Computed values

elemental ruthenium [#194], Cl-F pair (both atoms off-center substitutionals on Ru sites), supercell of 96 sites, Cl and F 2.94 Å apart on sites 3.79 Å apart, no host atom adjacent to both, 3 Ru around Cl, 3 Ru around F
functional: PBEsol on rescaled r2SCAN geometries
remark: the same calculation in r2SCAN missed its lab check on indium's pairs in Cu and Ag; may include binding to the vacancies beside the guests
binding energy (positive if they attract): 0.213 eV